Simulation summary

crystal & space group & system & functional & remark & compression modulus [GPa] & experiment \\
\hline
CuCoS2 & R-3m & - & MACE-MPA-0 (machine-learned potential) & - & 81 & - \\
ZnSnO3 & R-3 & on the lattice of ZnGeO3 & rigid-ion Morse (force field) & - & 325 & - \\
Hf4S7Se & P3m1 & - & MACE-MPA-0+D3(BJ) (machine-learned potential) & - & 43 & - \\
Sr2LaTaN4 & C2/m & - & MACE-MPA-0 (machine-learned potential) & - & 116 & - \\
tetragonal Sm$_2$AuAgSb$_4$ & P-4m2 & - & PET-OMat-S (machine-learned potential) & not the ground state & 66 & - \\
MgPbC2N4 & C2/m & - & PET-OMAD-S (machine-learned potential) & - & 71 & - \\
monoclinic Ga$_7$AlAs$_6$Sb$_2$ & Pm & - & GFN1-xTB (tight binding) & - & 57 & - \\
Ca3AsN & Pm-3m & - & DFT-PBEsol & - & 65 & - \\
hexagonal In$_3$Br$_2$I & P-6m2 & - & DFT-PBEsol & - & 18 & - \\
trigonal MgZn$_2$Se$_3$ & P3m1 & - & DFT-PBEsol & - & 58 & - \\
rutile MgF2 & P42/mnm & - & DFT-PBEsol & - & 101 & bulk modulus = 99.57 GPa (rutile, polycrystal, 298 K, isothermal, ultrasonic pulse) \\
YSc2AlN4 & Cmme & - & PET-OMAD-S (machine-learned potential) & - & 193 & - \\